We ran r2SCAN+rVV10 on Fe6Ge5 (C2/m) and found that its V/N is 13.0 Å3/atom.